Simulation summary

When Ba2Sr2Cu in P4/mmm is calculated with PET-OMat-S (machine-learned potential) (remark: without LO-TO splitting), the top optical phonon is 130 cm⁻¹.
We ran PBEsol on BaInSiF in P4/nmm, No. 129 and found that its density of states within about 0.2 eV of the Fermi level is 0.119 states/eV per atom, its shear modulus (Hill average) is 20.50 GPa, its Young's modulus (Hill average) is 53.59 GPa, its elastic constant C11 is 88.53 GPa, its elastic constant C12 is 41.68 GPa and its elastic constant C13 is 29.58 GPa.
We ran LDA on H2AlCl5 in P1, No. 1 and found that its volume is 19.7 Å³ per atom.
We ran PBEsol on BaSrCuAs2 in Cmc2_1, No. 36 and found that its lowest optical phonon at the zone centre (negative if imaginary) is 52.60 cm⁻¹.
When niobium trialuminide (NbAl3) in P4/mmm, No. 123 is calculated with PBEsol, the resistivity at 300 K is 14.2 μΩ cm. Experiment gives NbAl3 (I4/mmm) a resistivity of 49 μΩ cm (293 K).
We ran PBEsol on K2MoOF5 in I4mm, No. 107 and found that its net moment is 0.11 μB per atom.
When TiSiC2 in P3m1, No. 156 (12 GPa) is calculated with HSE06, the lattice constant a is 3.195 Å, the lattice constant c is 4.912 Å, the density is 3.822 g/cm³, the mean distance to the nearest neighbour is 1.879 Å, the shortest distance from C to its first shell of neighbours is 1.845 Å and the longest distance from C to its first shell of neighbours is 2.064 Å.
When RbAlC2O6 in R-3, No. 148 is calculated with r2SCAN, the volume is 12.2 Å³ per atom.
We ran EV93 on HfTi4S10 in C2/m (+1.6% biaxial strain in the (001) plane) and found that its calculated smallest direct gap is 0.452 eV.
When Pt2Cu2AsPS4 in Cm, No. 8 is calculated with r2SCAN, the mean distance from P to its 4 nearest neighbours is 2.326 Å and the mean distance from As to its 4 nearest neighbours is 2.397 Å.
We ran PBEsol on SrPbF6 in R-3m (on the lattice of SrGeF6) (remark: without LO-TO splitting) and found that its top optical phonon is 643 cm⁻¹.
We ran HISS on α-cristobalite GeO2 in P41212 (+2.25% uniaxial strain along [100]) and found that its calculated band gap is 6.80 eV. When unstrained GeO2 (rutile, P42/mnm) is measured, the band gap is 4.68 eV.
We ran MACE-MPA-0 (machine-learned potential) on Sn4Si3C in P3m1, No. 156 ((0001) in-plane biaxial strain of +2.25%) and found that its lowest optical phonon at the zone centre (negative if imaginary) is 43.52 cm⁻¹.
When Li4BaN2 in I4_1/amd, No. 141 is calculated with PBEsol, the mean electron mass is 0.30 electron masses.
When BaSr2O3 in Cmcm, No. 63 is calculated with PBEsol, the mean electronic relative permittivity is 4.266 and the long-wavelength refractive index (mean over directions) is 2.066.
We ran TASK on MgWS4 in C2/c (remark: doubtful) and found that its mean electron mass is 0.82 electron masses.
We ran HSE06 on Ag2PbSe2O8 in R-3m, No. 166 and found that its calculated smallest direct gap is 3.985 eV.
When HfZrV2Sn2 in Cmcm, No. 63 is calculated with HSE03, the density of states within about 0.4 eV of the Fermi level is 0.503 states/eV per atom.
When Pb5SnTe6 in C2/m, No. 12 is calculated with PBEsol, the volume is 33.1 Å³ per atom.
When magnesium niobate (MgNb2O6) in C2/m, No. 12 is calculated with r2SCAN (remark: doubtful), the mean electron mass is 1.50 electron masses.
We ran PET-OMat-S (machine-learned potential) on BeCdZn2Te4 in Cm, No. 8 and found that its transverse speed of sound in a polycrystal is 1.983 km/s and its elastic Debye temperature is 213.6 K.
When GeSn3 in Cmme is calculated with HISS, the volume is 33.1 Å³ per atom.
When NiAs-type barium monoxide in P6_3/mmc, No. 194 (initial space group P63/mmc) is calculated with PBEsol, the transverse speed of sound in a polycrystal is 2.167 km/s and the elastic Debye temperature is 267.0 K. Experimentally, BaO (rock salt, Fm-3m) has a transverse speed of sound of 2.43 km/s (polycrystal) and a Debye temperature of 290.9 K (298 K, from elastic constants, Hill average of single-crystal elastic constants, ultrasonic pulse).
We ran PBEsol on ZrNbVW in F-43m, No. 216 and found that its elastic constant C44 is 30.35 GPa, its Drude plasma energy (mean over directions) is 7.070 eV, its resistivity times mean free path, ρλ (mean over directions) is 4.865 10⁻¹⁶ Ω m², its Poisson's ratio (Hill average) is 0.397, its longitudinal speed of sound in a polycrystal is 4.779 km/s and its transverse speed of sound in a polycrystal is 1.978 km/s.
When LaSc2O4I in P4/mmm, No. 123 is calculated with r2SCAN-L, the mean electron mass is 0.79 electron masses.
When Ga3Al2As3P2 in Cm, No. 8 is calculated with evGW0@r2SCAN, the calculated smallest direct gap is 2.089 eV.
We ran HSE06 on Hg3ZnTe4 in Amm2, No. 38 (2 GPa) and found that its calculated smallest direct gap is 0.485 eV.
We ran HSE06 on Cs3K2AuSb2 in R-3m (+1.2% biaxial strain in the (0001) plane) and found that its calculated smallest direct gap is 1.920 eV.
When Ti2PtS3Se3 in P3m1, No. 156 (fixed Sn2PtS3Se3 cell) is calculated with r2SCAN+D3(BJ), the calculated band gap is 0.28 eV.
When MgTlBi in F-43m, No. 216 is calculated with PET-OMat-S (machine-learned potential) (remark: without LO-TO splitting), the top optical phonon is 173 cm⁻¹.
When KTlPb2Br6 in R3, No. 146 (fixed KTlSn2Br6 cell) is calculated with HSE06, the lowest optical phonon at the zone centre (negative if imaginary) is 26.23 cm⁻¹.
When MnPtS4 in P-1, No. 2 is calculated with PBE0, the net moment is 0.00 μB per atom.